{"compound": "Ba4Zn", "space_group": "I4/m", "method": "vdW-DF3-opt1", "electronic density of states near the Fermi level (within about 0.2 eV) [states/eV per atom]": 1.244}
{"compound": "Mo3Ru", "space_group": "No. 71", "method": "DFT (PBEsol)", "electronic density of states near the Fermi level (within about 0.2 eV) [states/eV per atom]": 0.940, "mean Fermi velocity ⟨v_F⟩ [10⁵ m/s]": 4.262}